First-principles data

We ran DFT (r2SCAN) on CdP2 (space group Pna21) (-1.2% biaxial strain in the (001) plane) and found that its lowest Γ-point phonon frequency excluding acoustic modes (imaginary reported as negative) is 57.29 cm^-1.